Calculated properties

crystal & symmetry & experiment & method & remark & heat of formation [eV per atom] \\
\hline
matlockite-type bismuth oxychloride & - & formation enthalpy = -87.3 kcal/mol (298 K) & rVV10 & - & -1.47 \\
bismuth zinc oxyborate & Pba2 & - & DFT-PBE & - & -1.78 \\
CeNiC2 & Amm2 & - & B3LYP & - & -0.35 \\
Sr2CuO2Br2 & I4/mmm & - & DFT (LDA) & - & -2.15 \\
barium zinc fluoride & Cmc21 & - & LAK & - & -3.54 \\
monoclinic GaTe & C2/m & formation enthalpy = -78.8 kJ/mol (298 K, calorimetry) & BLYP & it relaxed far from the starting structure & -0.45 \\
rock-salt MnO & Fm-3m & formation enthalpy = -2 eV/atom (cubic, 298 K) & PET-OMATPES (a learned potential that was trained on r2SCAN), at its own relaxed structure and not DFT's & - & -1.90 \\
K3Ta2AsSe11 & Cc & - & r2SCAN, corrected for spin-orbit coupling & - & -0.85 \\